Computed values

When ordered GeTe0.75S0.25 in Pm-3m is calculated with PET-MAD-S 1.6 (machine-learned potential), the ΘD (elastic) is 290.2 K.
We ran PET-MAD-S 1.6 (machine-learned potential) on SnBiSbTe4 in C2/m and found that its ΘD (elastic) is 139.0 K.
We ran PET-OMAD-S (machine-learned potential) on Ti2NbRu3 in Cmmm and found that its ΘD (elastic) is 413.4 K.
When ordered Sr0.5Ca0.5SnO3 in Fm-3m is calculated with MACE-MPA-0 (machine-learned potential), the ΘD (elastic) is 537.8 K.
When Ba2SrZr2SnO9 in Cmmm is calculated with rigid-ion Morse (force field), the ΘD (elastic) is 541.1 K.
When Zn2SO in P-4m2 is calculated with DFT-PBE, the ΘD (elastic) is 366.1 K.
We ran MACE-MPA-0+D3(BJ) (machine-learned potential) on BaSrZrTiO6 in F-43m and found that its ΘD (elastic) is 567.4 K.
We ran PET-MAD-S 1.6 (machine-learned potential) on Na2BrF in P4/mmm and found that its ΘD (elastic) is 284.9 K.
We ran PET-MAD-S 1.6 (machine-learned potential) on ordered In0.4Ga0.6P in Cm and found that its ΘD (elastic) is 361.3 K.
When BaSr2Zr3O9 in P-3m1 is calculated with rigid-ion Morse (force field), the ΘD (elastic) is 579.3 K.
We ran SevenNet-0 (machine-learned potential) on HfW3O8 in P1 (remark: doubtful: it relaxed to a cell whose proportions differ from the given one's by over 8%) and found that its ΘD (elastic) is 316.9 K.
We ran MACE-MPA-0 (machine-learned potential) on ordered Al0.75In0.25GaO3 in P-3m1 and found that its ΘD (elastic) is 576.5 K.
We ran DFT-PBE on In2GaAlSb4 in Cm (remark: doubtful) and found that its ΘD (elastic) is 215.8 K.
We ran GFN1-xTB (tight binding) on Ti2CN in P4/mmm and found that its ΘD (elastic) is 772.2 K.
We ran DFT-PBEsol on NaLiAl2O4 in C2/m and found that its ΘD (elastic) is 860.2 K.
We ran DFT-PBE on NiIr in P4/mmm and found that its ΘD (elastic) is 401.6 K.
When Sb2Y3Al3N8 in Pm is calculated with PET-OMat-S+D3(BJ) (machine-learned potential), the ΘD (elastic) is 393.1 K.
We ran MACE-MPA-0 (machine-learned potential) on Al4As3PO16 in I-4 and found that its ΘD (elastic) is 353.2 K.
When Na3BSe3 in C2/c is calculated with PET-OMat-S (machine-learned potential), the ΘD (elastic) is 211.7 K.
When ordered Ga0.5Al0.5As0.75Sb0.25 in Pmm2 is calculated with GFN1-xTB (tight binding), the ΘD (elastic) is 272.8 K.
We ran DFT-PBEsol on HfTaC2 in P4/mmm and found that its ΘD (elastic) is 584.4 K.
When HfZrN2 in P4/mmm is calculated with PET-OMAD-S (machine-learned potential), the ΘD (elastic) is 540.0 K.
When In4PAs3 in Pmm2 is calculated with PET-OMAD-S (machine-learned potential), the ΘD (elastic) is 244.4 K.
When In2GaPAs2 in Imm2 is calculated with DFT-PBEsol (remark: doubtful), the ΘD (elastic) is 276.7 K.
We ran SevenNet-0 (machine-learned potential) on InScAlGaO6 in R3 and found that its ΘD (elastic) is 558.5 K.
We ran rigid-ion Morse (force field) on TiSnSiO6 in P1 and found that its ΘD (elastic) is 414.6 K.
When GaVC2 in R3m is calculated with DFT-PBEsol, the ΘD (elastic) is 498.5 K.
We ran DFT (LDA) on BaSrTiSnO6 in Pmm2 and found that its ΘD (elastic) is 555.8 K.
When AlInP2 in P-4m2 is calculated with DFT-PBEsol, the ΘD (elastic) is 375.3 K.
We ran DFT (LDA) on In2Ga2As3Sb in Amm2 and found that its ΘD (elastic) is 262.3 K.
We ran DFT-PBE on Cd2TeS in P-4m2 and found that its ΘD (elastic) is 178.6 K.
We ran SevenNet-l3i5 (machine-learned potential) on CoNiCuPd in Pmm2 and found that its ΘD (elastic) is 359.4 K.